| crystal | symmetry | case | theory | remark | result |
|---|---|---|---|---|---|
| (101)-oriented α-cristobalite SiO₂ with 4.9 single surface silanol groups per square nanometer | - | etch step (*O)2Si(OH)2 + H2O(g) + NH3(g) → (*O)Si(OH)3 + *OH + NH3(g) (H2O breaking the Si-O back bond, with NH3 as the proton's relay; once the site has reacted with 1 H2O), 1.63 nm² supercell | HSE06-D3(BJ)//r2SCAN+rVV10 with a ωB97M-V cluster correction | not checked against measurements; a better way to the gas may need less | desorption energy of the gaseous product 0.68 eV |
| Lu-doped wurtzite AlN with Lu on 41.7% of cation sites | - | unstressed, one Al₂₈Lu₂₀N₄₈ SQS, uniform polarity inversion across the flat-layer hexagonal state | r²SCAN | not checked against measurements | switching barrier 137.1 meV per formula unit; energy of the reversed state relative to the start, with the dopants left in place -5.2 meV per formula unit; spontaneous polarization (half the charge switched along c) 103.6 μC/cm² |
| reaction Mo(C6H6)(CO)3(g) + 3/4 CH3CH(CH3)OH(g) → Mo(s) + 5/4 C6H6(g) + 3/4 CH3C(CH3)O(g) + 3/2 CO2(g) | - | - | CCSD(T) with measured sublimation enthalpies | - | reaction enthalpy at 298 K -1.14 eV |
| Hf₀.₅Zr₀.₅O₂ with the monoclinic P21/c structure and dual cation substitution by Gd (6.25%) and Ta (6.25%) | - | cell and ions relaxed to zero stress, single Hf₁₄Zr₁₄Gd₂Ta₂O₆₄ SQS cell | LDA | not checked against measurements | energy relative to the polar Pca21 phase -35.4 meV per formula unit |
| adatom of S on the S face on free-standing monolayer MoSSe (Janus 2H) | - | - | HSE06 | - | most stable charge with Fermi level in mid gap 0.00 e; only stable charge 0.00 e |
| A-La₂O₃ | - | F substitutional on O (F_O), +1 charge state, on the 6-fold coordinated O site (O–La = 2.73 Å) | r²SCAN | such values missed their lab check, which had only other elements | initial-state La 3d binding-energy shift from the perfect crystal (mean over 6 atoms 2.8 Å from the defect's centre) 0.17 eV |
| the aqueous cleavage of the Si-N bond of Si(OH)3-N(CH3)2 (a cluster model of SiCN) by HF | - | 3 further explicit waters, etchant at 1 mol/L, associative path | LC-ωPBE-D3(BJ)/SMD//B3LYP-D4 | this method missed its lab check; ωB97M-V's Si-N barriers are far below those from measured etch rates | Gibbs energy barrier at 25 °C (largest rise from the reactants or any minimum reached first) 22.0 kJ/mol; log10 of the Eyring rate per bond in s⁻¹ (25 °C, 1 mol/L of etchant) 8.9 |
| an O vacancy in amorphous In-Zn oxide (In:Zn = 1:3) | - | 153-atom sample no. 2 | DD-PBE0 + transition-state theory with r2SCAN prefactors | a learned potential made the glass; not checked against measurements | log10 of the defect's diffusivity in cm²/s (charge +2, at 100 °C) -20.7; log10 of the defect's diffusivity in cm²/s (charge +2, at 200 °C) -16.4; log10 of the defect's diffusivity in cm²/s (charge +2, at 300 °C) -13.6; log10 of the defect's diffusivity in cm²/s (charge +2, at 400 °C) -11.7 |
| Ba1 Sn1 Zn1 | P6₃/mmc | at the r2SCAN equilibrium geometry | HSE06 + Boltzmann transport with a constant relaxation time | the same calculation in r2SCAN missed its lab check on Hall coefficients for a constant mean free path; the mean Hall coefficient's sign depends on the scattering that is assumed; so anisotropic that a polycrystal's value can lie far from the mean | ordinary weak-field Hall coefficient at 295 K (negative if electron-like) (field along a) 78.0 ×10⁻¹⁰ m³/C; ordinary weak-field Hall coefficient at 295 K (negative if electron-like) (field along c) 271 ×10⁻¹⁰ m³/C; ordinary weak-field Hall coefficient at 295 K (negative if electron-like) (averaged over directions) 142 ×10⁻¹⁰ m³/C |
| gas-phase reaction SnBr4 + HF → SnFBr3 + HBr | - | - | PBE0-D3(BJ) | not checked against measurements | reaction enthalpy at 298 K 52.1 kJ/mol; reaction entropy at 298 K and 1 bar 20 J/(mol K) |
| Si(100)-2×1:H, with a single H on every dimer atom | - | SiHCl3 adsorbed, 1.18 nm² surface unit cell | transition-state theory on HSE06-D3(BJ)//r2SCAN+rVV10 | not checked against measurements | log10 of the rate constant of molecular desorption in s⁻¹ (150 °C) 11.8; log10 of the rate constant of molecular desorption in s⁻¹ (250 °C) 12.6; log10 of the rate constant of molecular desorption in s⁻¹ (350 °C) 13.1 |
| dissociation of Al(N(CH₃)₂)Cl* into AlCl* and N(CH₃)₂* on Al/Ir-terminated IrAl(110) | - | - | optB88-vdW//rev-vdW-DF2 | this method puts whole depositions too far uphill | reaction energy (each species adsorbed separately) 0.61 eV |
| gas-phase dissociation Co(NMe2)2 → Co(NMe2) + NMe2 | - | - | r2SCAN-D4//ωB97X-D3(BJ) | not checked against measurements; a ground state's spin is unsure | bond dissociation energy at 0 K 2.91 eV |
| free pair of neutral magnesium and iridium atoms | - | lowest-energy state found, with respect to the isolated atoms | scalar-relativistic Hartree-Fock | not checked against measurements | interaction energy (0.6 Å apart) 746.5 eV; interaction energy (0.7 Å apart) 439.9 eV; interaction energy (0.8 Å apart) 273.3 eV |
| CH₃CNHCH₃ adsorbate on Ru(101̄5) | - | - | r2SCAN+rVV10//rev-vdW-DF2 | the same calculation in rev-vdW-DF2 missed its lab check | formation energy (against CH4(g), NH3(g) and H2(g)) 1.64 eV |
| GaN (wurtzite), Ca content 8.33% and Zr content 8.33% of cation sites | - | (0001) film, equibiaxial strain -2%, one SQS realization, cell contents Ga₄₀Ca₄Zr₄N₄₈ | GGA-PBEsol | not checked against measurements | static permittivity perpendicular to c (at fixed strain) 10.79; static permittivity along c (at fixed strain) 12.94 |